Q: What does LDA give for Ti2HfBi (space group #123) (on the lattice of Ti2TaBi)?
A: The N(E) within ~0.2 eV of EF is 1.049 states/eV per atom and the average Fermi velocity is 2.417 10⁵ m/s.

Q: What does PBEsol+SOC give for InAu2Sb (space group Pmmm) (remark: doubtful)?
A: The N(E) within ~0.2 eV of EF is 0.404 states/eV per atom.

Q: What does HSE12 give for Sc3S2 (space group #166) (+6.75% shear strain between [11-20] and [0001])?
A: The N(E) within ~0.2 eV of EF is 0.507 states/eV per atom, the strain energy is 17.34 meV atom⁻¹ and the tangential stress is 4.179 GPa.

Q: What does r2SCAN give for TaNbMoRh (space group #99)?
A: The N(E) within ~0.2 eV of EF is 0.705 states/eV per atom, the average Fermi velocity is 4.142 10⁵ m/s, the direction-averaged ωp is 5.070 eV, the free-carrier plasma energy in the ab plane is 5.105 eV, the intraband plasma frequency ωp (E ∥ c) is 4.998 eV and the direction-averaged ρλ is 9.503 10⁻¹⁶ Ω m².

Q: What does PBEsol give for ScRuCo2C (space group #123) (+1% biaxial strain in the (001) plane)?
A: The N(E) within ~0.2 eV of EF is 0.417 states/eV per atom, the spin polarisation near the Fermi level is -41.29 %, the largest local spin magnetic moment μ_spin is 0.532 Bohr magnetons, the strain energy is 3.500 meV atom⁻¹ and the direction-averaged in-plane stress σip (positive for tension) is 4.793 GPa.

Task: estimate the rev-vdW-DF2 result for W2Ru3Al (space group P4/mmm) (on the lattice of Ti2Ru3Al).
Answer: N(E) within ~0.2 eV of EF 1.059 states/eV per atom

Task: estimate the HSE06 result for TiRh2In (space group #225) (on the lattice of MgRh2In).
Answer: N(E) within ~0.2 eV of EF 0.617 states/eV per atom and average Fermi velocity 3.640 10⁵ m/s

Q: What does rev-vdW-DF2 give for LaPtGe2Sn (space group I4mm)?
A: The N(E) within ~0.2 eV of EF is 0.284 states/eV per atom.

Task: estimate the BLYP result for Li7P (space group #225).
Answer: N(E) within ~0.2 eV of EF 0.400 states/eV per atom

Q: What does LDA give for V3Te (space group Pm-3n)?
A: The N(E) within ~0.2 eV of EF is 0.644 states/eV per atom, the Hill-averaged shear modulus GH is 113.3 GPa, the Young's modulus (Voigt–Reuss–Hill average) is 287.4 GPa, the C11 is 378.6 GPa, the C12 is 120.9 GPa and the C44 is 104.0 GPa.

Q: What does r2SCAN give for CaZn2In (space group P4/mmm)?
A: The N(E) within ~0.2 eV of EF is 0.474 states/eV per atom, the direction-averaged ωp is 7.660 eV, the free-carrier plasma energy in the ab plane is 7.116 eV, the intraband plasma frequency ωp (E ∥ c) is 8.646 eV, the direction-averaged ρλ is 8.653 10⁻¹⁶ Ω m² and the basal-plane resistivity scaling figure of merit (ρ0λ) is 9.714 10⁻¹⁶ Ω m².

Task: estimate the r2SCAN result for beta-WP2 (-1% biaxial strain in the (100) plane).
Answer: N(E) within ~0.2 eV of EF 0.171 states/eV per atom, strain energy 4.091 meV atom⁻¹ and direction-averaged in-plane stress σip (positive for tension) -4.484 GPa

Task: estimate the rVV10 result for Hf2SnSe4Te2 (space group P3m1).
Answer: N(E) within ~0.2 eV of EF 0.233 states/eV per atom, Hill-averaged shear modulus GH 14.72 GPa, Young's modulus (Voigt–Reuss–Hill average) 38.14 GPa, C11 81.58 GPa, C12 25.12 GPa and C13 12.80 GPa

Q: What does rev-vdW-DF2 give for Lu3AlC (space group Pm-3m) (on the lattice of Sc3AlC)?
A: The N(E) within ~0.2 eV of EF is 0.238 states/eV per atom.

Task: estimate the PBEsol result for NiAlGe (space group #216) (at 16 GPa).
Answer: N(E) within ~0.2 eV of EF 0.311 states/eV per atom and average Fermi velocity 9.454 10⁵ m/s

Q: What does WC give for Ti6AlSb2 (space group #189)?
A: The N(E) within ~0.2 eV of EF is 0.496 states/eV per atom.

Q: What does r2SCAN give for MgYPt2Si2 (space group #164)?
A: The N(E) within ~0.2 eV of EF is 0.348 states/eV per atom, the direction-averaged ωp is 5.448 eV, the free-carrier plasma energy in the ab plane is 6.162 eV, the intraband plasma frequency ωp (E ∥ c) is 3.619 eV, the direction-averaged ρλ is 12.90 10⁻¹⁶ Ω m² and the basal-plane resistivity scaling figure of merit (ρ0λ) is 10.54 10⁻¹⁶ Ω m².

Q: What does r2SCAN+rVV10 give for HfPtCuSi2 (space group #119)?
A: The N(E) within ~0.2 eV of EF is 0.228 states/eV per atom.

Task: estimate the HSE06 result for BaFeO3 (space group #221) (-2.25% biaxial strain in the (001) plane, other dimensions held).
Answer: N(E) within ~0.2 eV of EF 0.084 states/eV per atom, spin polarisation near the Fermi level 100 %, largest local spin magnetic moment μ_spin 3.647 Bohr magnetons, strain energy 14.94 meV atom⁻¹ and direction-averaged in-plane stress σip (positive for tension) -9.195 GPa

Task: estimate the r2SCAN result for Y2SbTe (space group #123).
Answer: N(E) within ~0.2 eV of EF 0.372 states/eV per atom, average Fermi velocity 7.340 10⁵ m/s, direction-averaged ωp 4.396 eV, free-carrier plasma energy in the ab plane 4.387 eV, intraband plasma frequency ωp (E ∥ c) 4.415 eV and direction-averaged ρλ 19.97 10⁻¹⁶ Ω m²

Q: What does r2SCAN+SOC give for BaSrZn (space group #123) (on the lattice of BaCaZn)?
A: The N(E) within ~0.2 eV of EF is 0.862 states/eV per atom.

Task: estimate the PBEsol+SOC result for AgCu (space group #141).
Answer: N(E) within ~0.2 eV of EF 0.285 states/eV per atom

Q: What does OFR2 give for TaMoRuPt (space group #47)?
A: The N(E) within ~0.2 eV of EF is 0.725 states/eV per atom and the average Fermi velocity is 5.714 10⁵ m/s.

Q: What does MS0 give for TaC (space group Cmcm) (on the lattice of TaB)?
A: The N(E) within ~0.2 eV of EF is 0.470 states/eV per atom and the average Fermi velocity is 6.771 10⁵ m/s.

Task: estimate the optB88-vdW result for YB2C2 (space group #127) (on the lattice of LaB2C2).
Answer: N(E) within ~0.2 eV of EF 0.212 states/eV per atom

Task: estimate the HSE03 result for GeSn6C (space group #156).
Answer: N(E) within ~0.2 eV of EF 0.237 states/eV per atom

Task: estimate the MN15-L result for Pt2CdAl (space group P4/mmm) (on the lattice of Pt2CdZn).
Answer: N(E) within ~0.2 eV of EF 0.356 states/eV per atom and average Fermi velocity 6.927 10⁵ m/s

Q: What does revTPSS give for La2BiO2 (space group #139) (+0.8% biaxial strain in the (001) plane)?
A: The N(E) within ~0.2 eV of EF is 0.160 states/eV per atom.

Q: What does PBEsol+SOC give for RuPt (space group #123)?
A: The N(E) within ~0.2 eV of EF is 1.360 states/eV per atom and the average Fermi velocity is 4.656 10⁵ m/s.

Q: What does r2SCAN give for Li5Ni (space group P-62m)?
A: The N(E) within ~0.2 eV of EF is 0.360 states/eV per atom.

Q: What does r2SCAN give for Mo8Pd (space group #139)?
A: The N(E) within ~0.2 eV of EF is 0.894 states/eV per atom.

Q: What does HSE06 give for Ag4Al (space group #71)?
A: The N(E) within ~0.2 eV of EF is 0.204 states/eV per atom.